DFT results

- orthorhombic Al8Rh2Fe (001) (space group Immm), slab thickness = 16.0 Å: DFT (PBEsol) (remark: not the ground state) net magnetization 0.06 μB/atom